Calculated properties

Task: estimate the DFT (r2SCAN) result for monoclinic CaMgN (C2/m, #12).
Answer: formation energy -0.79 eV per atom

Q: What does DFT (r2SCAN) give for rhombohedral ScTa2N3 (R-3m, #166)?
A: The formation energy is -1.66 eV per atom.

Q: What does r²SCAN+rVV10 give for monoclinic Cd4SbP3 (Pc, #7)?
A: The formation energy is -0.09 eV per atom.

Q: What does r²SCAN+rVV10 give for tetragonal PtTe4 (P4/m, #83)?
A: The formation energy is -0.09 eV per atom.

Q: What does r²SCAN+rVV10 give for hexagonal HgC6 (P6/mmm, #191)?
A: The formation energy is 0.07 eV per atom.

Task: estimate the DFT (r2SCAN) result for monoclinic CsRb3Ir4Ta4O24 (C2, #5).
Answer: formation energy -1.91 eV per atom

Q: What does rev-vdW-DF2 give for tetragonal Ba3La2Te10 (I4/mmm, #139)?
A: The formation energy is -1.27 eV per atom.

Q: What does DFT (r2SCAN) give for rhombohedral Ba2BiSbO6?
A: The formation energy is -2.24 eV per atom.